Simulation summary

| crystal | space group | case | theory | result |
|---|---|---|---|---|
| HfGe₄O₁₀ | C2/m, monoclinic | - | PBEsol | calculated band gap 3.68 eV |
| MgZr4N5 | I4/m | (001) surface | r2SCAN | work function Φ 2.02 eV |